formula & symmetry & theory & volume V after geometry optimisation with a machine-learned force field [Å^3/atom] & formation energy ΔE$_{f}$ with structures relaxed and evaluated by a machine-learned interatomic potential [eV/atom] & ΔE$_{MLIP}$ vs. competing phases (all phases MLIP-relaxed) [meV/atom] \\
\hline
Pt$_{16}$Th$_{6}$Si$_{7}$ & Fm-3m & the learned potential PET-MAD, at its own relaxed structure and not DFT's & 17.76 & -0.999 & 207 \\